DFT results

* FeMnZnO₄ (space group C2/c, no. 15): r2SCAN+U volume 11 Å³/atom